When a free-standing Hf0.5Zr0.5O2 slab (parent phase: monoclinic P21/c, orientation: (-111), cation layers: 6) (Hf and Zr in alternate planes, 2×1 cell, bare, doped with 2 La for Hf and 1 O vacancy per 88 Å² cell, dopants in the middle layers) is calculated with r2SCAN+rVV10 (remark: not checked against measurements), the average effective coordination number (ECN) of lanthanum atoms is 6.2, the ⟨d_bond⟩ of La is 2.375 Å, the average Bader charge of La is 2.13 e, the min. La–La pair distance is 3.77 Å, the nearest oxygen vacancy–lanthanum distance is 1.63 Å and the mean change of the bond vectors well away from the dopants is 0.02 Å.